Simulation summary

Q: What does TM give for WCo3Al2 (P4/mmm)?
A: The density of states N(E) averaged over approximately EF ± 0.2 eV is 0.435 states/eV per atom.

Task: estimate the rVV10 result for SnVS2Se2 (P-6m2).
Answer: net magnetic moment μ 0.19 Bohr magnetons per atom

Q: What does HSE06 give for NpCuPO (P4/nmm)?
A: The net magnetic moment μ is 0.75 Bohr magnetons per atom.

Task: estimate the PBEsol result for NiPdPt₆Ge₄ (Pm, #6).
Answer: E_f -0.38 eV per atom

Q: What does rev-vdW-DF2 give for VHf2SSe5 (Cm)?
A: The net magnetic moment μ is 0.12 Bohr magnetons per atom.

Task: estimate the HSE12s result for Fe₅Ni₆Ga (C2/m, #12).
Answer: theoretical energy band gap 0.00 eV

Task: estimate the HSE06 result for C₁₂H₁₂Cl₁₂ (P-1, #2).
Answer: theoretical direct gap Eg,dir 5.973 eV and mh* (harmonic average over directions) 3.097 m0

Q: What does r2SCAN give for SrLa₂SnO₆ (R3, #146) (ordered R3 structure with 62% unlike-atom pairs) (remark: doubtful: a label or description may not fit the structure that was computed)?
A: The ΔE relative to the R3 ordered structure (71% unlike pairs) is -9.614 meV atom⁻¹.